Computed values

| Compound | Symmetry | Theory | Remark | Highest-frequency Γ mode without LO–TO splitting [1/cm] |
|---|---|---|---|---|
| Ba₄Hf₃S₁₀ (barium hafnium sulfide) | I4/mmm | r2SCAN+rVV10 | without LO-TO splitting | 411 |
| La3Al2RhO9 | P-3m1 | DFT (r2SCAN) | has imaginary modes; without LO-TO splitting | 809 |
| Ca₂TiSnSi₂O₁₀ | P-1 | DFT (r2SCAN) | without LO-TO splitting | 976 |
| olivine-type NiPO₄ | - | r2SCAN+U | without LO-TO splitting | 1041 |